Computed values

Compound; System; Theory; Remark; Result
the gas-phase insertion YCl3 + SiF2 → Y(SiClF2)Cl2; -; PBE0-D3(BJ)//ωB97X-D3(BJ); "the same calculation in ωB97M-V missed its lab check on transition metals' reaction enthalpies; the bond is only partly broken in the product"; reaction enthalpy ΔHr (298 K) -84.8 kJ mol⁻¹
gas-phase formation of RuCl2I2 and HCl from RuCl3I and HI by protonolysis; -; PBE0-D3(BJ)//ωB97X-D3(BJ); "the same calculation in ωB97M-V missed its lab check on transition metals' reaction enthalpies; a ground state's spin is unsure"; reaction enthalpy ΔHr (298 K) -40.8 kJ mol⁻¹
the gas-phase protolysis MoH2(EtCp)2 + HCl → MoH2(EtCp)Cl + EtCpH; EtCpH: 1-ethylcyclopentadiene; r2SCAN-D4//ωB97X-D3(BJ); the same calculation in ωB97M-V missed its lab check on transition metals' reaction enthalpies; reaction enthalpy ΔHr (298 K) 113.1 kJ mol⁻¹
gas-phase abstraction MoCp2Cl2 + SiH3 → MoCp2Cl + SiH3Cl; -; ωB97M-V//ωB97X-D3(BJ); this method missed its lab check on transition metals' reaction enthalpies; "reaction enthalpy ΔHr (298 K) -180.7 kJ mol⁻¹; reaction Gibbs free energy (T = 100 °C, p = 1 bar) -180.6 kJ mol⁻¹; reaction Gibbs free energy (T = 200 °C, p = 1 bar) -180.3 kJ mol⁻¹; reaction Gibbs free energy (T = 300 °C, p = 1 bar) -180.0 kJ mol⁻¹; reaction Gibbs free energy (T = 400 °C, p = 1 bar) -179.6 kJ mol⁻¹"
the gas-phase protolysis WO2Cl2 + HBr → WO2BrCl + HCl; -; r2SCAN-D4//ωB97X-D3(BJ); the same calculation in ωB97M-V missed its lab check on transition metals' reaction enthalpies; reaction enthalpy ΔHr (298 K) -1.2 kJ mol⁻¹
gas-phase ligand-exchange reaction VCl4 + SiH(CH3)3 → VHCl3 + SiCl(CH3)3; -; CCSD(T)//ωB97X-D3(BJ); not checked against measurements; reaction enthalpy ΔHr (298 K) 18.9 kJ mol⁻¹
gas-phase ligand-exchange reaction Ga(C2H5)3 + SiH3N(CH3)2 → Ga(N(CH3)2)(C2H5)2 + SiH3CH2CH3; -; PW6B95-D3(BJ)//ωB97X-D3(BJ); not checked against measurements; reaction enthalpy ΔHr (298 K) -19.3 kJ mol⁻¹
gas-phase formation of Hf(CH3O)2(NH2)2 and CH3OH from Hf(CH3O)3(NH2) and NH3 by protonolysis; -; ωB97M-V//ωB97X-D3(BJ); this method missed its lab check on transition metals' reaction enthalpies; "reaction enthalpy ΔHr (298 K) 71.5 kJ mol⁻¹; reaction Gibbs free energy (T = 100 °C, p = 1 bar) 66.8 kJ mol⁻¹; reaction Gibbs free energy (T = 200 °C, p = 1 bar) 64.2 kJ mol⁻¹; reaction Gibbs free energy (T = 300 °C, p = 1 bar) 61.2 kJ mol⁻¹; reaction Gibbs free energy (T = 400 °C, p = 1 bar) 58.0 kJ mol⁻¹"